We ran r²SCAN+U on Ag2CrF5 (Immm) and found that its mean phonon frequency is 241 cm-1, its Debye temperature of the mean phonon frequency is 462 K, its widest phonon gap is 0 cm-1, its zero point energy is 44.8 meV/atom and its isochoric specific heat at 298 K is 0.477 J/(g K).

When hexagonal TiFe₆Ge₆ (P6/mmm, #191) is calculated with r²SCAN, the mean phonon frequency (Ti) is 184 cm-1, the mean phonon frequency (Fe) is 227 cm-1 and the mean phonon frequency (Ge) is 169 cm-1.

When triclinic Th(HSO₄)₂(SO₄) (P-1, #2) is calculated with r²SCAN, the mean phonon frequency (Th) is 118 cm-1, the mean phonon frequency (H) is 1569 cm-1, the mean phonon frequency (S) is 694 cm-1 and the mean phonon frequency (O) is 506 cm-1.

We ran r²SCAN+rVV10 on triclinic C₂H₇GdO₈S (P-1, #2) and found that its mean phonon frequency (Gd) is 132 cm-1, its mean phonon frequency (H) is 1661 cm-1, its mean phonon frequency (C) is 872 cm-1, its mean phonon frequency (O) is 485 cm-1 and its mean phonon frequency (S) is 686 cm-1.

We ran r²SCAN+rVV10 on rhombohedral MnPt₃O₈ (R-3m, #166) and found that its mean phonon frequency (Mn) is 315 cm-1, its mean phonon frequency (Pt) is 203 cm-1 and its mean phonon frequency (O) is 519 cm-1.

When monoclinic Y₄C₇ (P2₁/c, #14) is calculated with r²SCAN, the mean phonon frequency (Y) is 164 cm-1 and the mean phonon frequency (C) is 617 cm-1.

We ran r²SCAN on Li-exchanged natrolite (Li₂Al₂Si₃O₁₀·2H₂O) and found that its mean phonon frequency (Li) is 284 cm-1, its mean phonon frequency (Al) is 492 cm-1, its mean phonon frequency (H) is 1685 cm-1, its mean phonon frequency (Si) is 603 cm-1 and its mean phonon frequency (O) is 489 cm-1.

We ran r²SCAN on orthorhombic Ni₄B₃ and found that its mean phonon frequency (Ni) is 222 cm-1 and its mean phonon frequency (B) is 528 cm-1.

When monoclinic HgIn₄Te₃ (P2/c, #13) is calculated with r²SCAN+rVV10, the mean phonon frequency (Hg) is 57 cm-1, the mean phonon frequency (In) is 75 cm-1 and the mean phonon frequency (Te) is 83 cm-1.

We ran r²SCAN+rVV10 on HfSnSe4 (C2/m) and found that its mean phonon frequency is 130 cm-1, its Debye temperature of the mean phonon frequency is 249 K, its widest phonon gap is 0 cm-1, its zero point energy is 24.1 meV/atom and its isochoric specific heat at 298 K is 0.235 J/(g K).

We ran r²SCAN+rVV10 on rhombohedral Ag₄Sn₃Se₈ (R-3m, #166) and found that its mean phonon frequency (Ag) is 80 cm-1, its mean phonon frequency (Sn) is 120 cm-1 and its mean phonon frequency (Se) is 135 cm-1.

When wurtz-stannite AgCd2GaSe4 (Pmn21) is calculated with r²SCAN+rVV10, the mean phonon frequency (Ag) is 73 cm-1, the mean phonon frequency (Cd) is 99 cm-1, the mean phonon frequency (Ga) is 177 cm-1 and the mean phonon frequency (Se) is 152 cm-1.

When rhombohedral Bi₆MnTe₁₀ (R-3m, #166) is calculated with r²SCAN+rVV10, the mean phonon frequency is 85 cm-1, the Debye temperature of the mean phonon frequency is 162 K, the widest phonon gap is 0 cm-1, the zero point energy is 15.7 meV/atom and the isochoric specific heat at 298 K is 0.161 J/(g K).

We ran r²SCAN+rVV10 on cubic Sr₄As₂Te (Fd-3m, #227) and found that its mean phonon frequency (Sr) is 109 cm-1, its mean phonon frequency (As) is 130 cm-1 and its mean phonon frequency (Te) is 77 cm-1.

We ran r²SCAN+U on monoclinic KCoPO₄·H₂O (Pc, #7) and found that its mean phonon frequency (K) is 125 cm-1, its mean phonon frequency (Co) is 201 cm-1, its mean phonon frequency (H) is 1707 cm-1, its mean phonon frequency (P) is 632 cm-1 and its mean phonon frequency (O) is 473 cm-1.

When rhombohedral Ba₃SrRhO₆ (R-3c, #167) is calculated with r²SCAN, the mean phonon frequency (Ba) is 103 cm-1, the mean phonon frequency (Sr) is 159 cm-1, the mean phonon frequency (Rh) is 237 cm-1 and the mean phonon frequency (O) is 341 cm-1.

When orthorhombic potassium calcium bromide (KCaBr₃) (Pnma, #62) is calculated with r²SCAN+rVV10, the mean phonon frequency (K) is 101 cm-1, the mean phonon frequency (Ca) is 180 cm-1 and the mean phonon frequency (Br) is 86 cm-1.

When trigonal CsNaPH (P3m1, #156) is calculated with r²SCAN+rVV10, the mean phonon frequency (Cs) is 54 cm-1, the mean phonon frequency (Na) is 145 cm-1, the mean phonon frequency (P) is 166 cm-1 and the mean phonon frequency (H) is 993 cm-1.

When triclinic BaMoF₆ (P-1, #2) is calculated with r²SCAN+U, the mean phonon frequency (Ba) is 90 cm-1, the mean phonon frequency (Mo) is 257 cm-1 and the mean phonon frequency (F) is 286 cm-1.

When triclinic CuTaO₃F (P-1, #2) is calculated with r²SCAN, the mean phonon frequency (Cu) is 210 cm-1, the mean phonon frequency (Ta) is 191 cm-1, the mean phonon frequency (O) is 472 cm-1 and the mean phonon frequency (F) is 298 cm-1.

We ran r²SCAN on CuInF5 (C2/c) and found that its mean phonon frequency (Cu) is 216 cm-1, its mean phonon frequency (In) is 182 cm-1 and its mean phonon frequency (F) is 289 cm-1.

We ran r²SCAN on monoclinic CuMgAs₂O₇ (P2₁/c, #14) and found that its mean phonon frequency (Cu) is 194 cm-1, its mean phonon frequency (Mg) is 298 cm-1, its mean phonon frequency (As) is 332 cm-1 and its mean phonon frequency (O) is 471 cm-1.

We ran r²SCAN on hexagonal RbSr(CO₃)F (P-6m2, #187) and found that its mean phonon frequency (Rb) is 82 cm-1, its mean phonon frequency (Sr) is 142 cm-1, its mean phonon frequency (C) is 1002 cm-1, its mean phonon frequency (O) is 474 cm-1 and its mean phonon frequency (F) is 192 cm-1.

When orthorhombic Ba₃AlO₄ (Pnma, #62) is calculated with r²SCAN, the mean phonon frequency is 271 cm-1, the Debye temperature of the mean phonon frequency is 520 K, the widest phonon gap is 216 cm-1, the zero point energy is 50.4 meV/atom and the isochoric specific heat at 298 K is 0.331 J/(g K).